monoclinic VSb3S6 (P2_1/m, monoclinic) by r2SCAN+rVV10 => V/N 23.6 Å³ per atom